Computed values

When the aqueous cleavage of the Si-N bond of SiF3-NHSiH3 (a cluster model of silicon nitride) by HF (6 further explicit waters, etchant at 1 mol/L, associative path) is calculated with LC-ωPBE-D3(BJ)/SMD//B3LYP-D4 (remark: this method missed its lab check; the change with temperature is unreliable; ωB97M-V's Si-N barriers are far below those from measured etch rates), the base-10 logarithm of the per-bond Eyring rate in s⁻¹ at 80 °C and an etchant concentration of 1 mol L⁻¹ is 5.6.

When hydrolytic Nb–N bond cleavage with H3O⁺ in acidic aqueous solution (oxidised niobium nitride surface modelled as a NbO(OH)2-NHNbO(OH)2 cluster) (1 M etchant, +3 explicit H2O, hydrolytic cleavage) is calculated with LC-ωPBE-D3(BJ)/SMD//B3LYP-D4 (remark: this method missed its lab check; the change with temperature is unreliable; the metal has fewer neighbors than in many solids, so may react far more easily than its film; the metal may hold too few waters; ωB97M-V's barriers on metals are below measured ones; forms with a further bridge, which can be much lower, were left out), the base-10 logarithm of the per-bond Eyring rate in s⁻¹ at 80 °C and an etchant concentration of 1 mol L⁻¹ is 9.1 and the base-10 logarithm of the per-bond Eyring rate in s⁻¹ at 160 °C and an etchant concentration of 1 mol L⁻¹ is 10.0.

We ran r2SCAN-D4/SMD//B3LYP-D4 on the breaking of the Si-O bond in a cluster model of SiO2, SiF3-OSiH3, on reaction with HF2⁻ in the aqueous phase (with 6 extra explicit water molecules and 1 M etchant, via an associative route) (remark: this method missed its lab check; the change with temperature is unreliable) and found that its base-10 logarithm of the per-bond Eyring rate in s⁻¹ at 80 °C and an etchant concentration of 1 mol L⁻¹ is 6.8.

When Si-C scission in SiF3-CH2SiH3 by 2HF in water (SiC or SiCO cluster model) (3 additional explicit water molecules, 1 M preassociated etchant, associative pathway) is calculated with r2SCAN-D4/SMD//B3LYP-D4 (remark: this method missed its lab check; the change with temperature is unreliable), the log10 of the Eyring rate constant per bond (s⁻¹) at 80 °C and 1 M preassociated etchant is -7.0.

We ran ωB97M-V/C-PCM//B3LYP-D4 on the hydrolysis of the Si–C bond in Si(OH)3-CH2Si(OH)3 (a cluster model of SiC or SiCO) by water in aqueous solution (extra explicit H2O: 3, medium: pure water, mechanism: associative) (remark: this method missed its lab check; the change with temperature is unreliable) and found that its log₁₀(k_TST/s⁻¹) per bond (pure H₂O, 80 °C) is -14.9 and its log₁₀(k_TST/s⁻¹) per bond (pure H₂O, 160 °C) is -11.6.

When the Si(OSiH3)(OH)2-OH + HF2⁻ + NH4⁺ reaction (aqueous, Si-O cleavage, SiO2 cluster model) (3 additional explicit water molecules, 1 M preassociated etchant, associative pathway) is calculated with ωB97M-V/C-PCM//B3LYP-D4 (remark: this method missed its lab check; the change with temperature is unreliable), the log10 of the Eyring rate constant per bond (s⁻¹) at 80 °C and 1 M preassociated etchant is 4.2.

We ran LC-ωPBE-D3(BJ)/SMD//B3LYP-D4 on the aqueous cleavage of the Ge-O bond of Ge(OH)3-OSiH3 (a cluster model of SiGe's oxide) by F⁻ (2 further explicit waters, etchant at 1 mol/L, associative path) (remark: this method missed its lab check; the change with temperature is unreliable) and found that its base-10 logarithm of the per-bond Eyring rate in s⁻¹ at 80 °C and an etchant concentration of 1 mol L⁻¹ is 3.2.

We ran ωB97M-V/C-PCM//B3LYP-D4 on the wet-etch step in which HCl in water breaks the Ge-O bond of the SiGe cluster model GeH(SiH3)2-OH (3 additional explicit water molecules, 1 M preassociated etchant, associative pathway) (remark: this method missed its lab check; the change with temperature is unreliable) and found that its log10 of the Eyring rate constant per bond (s⁻¹) at 80 °C and 1 M preassociated etchant is 9.1.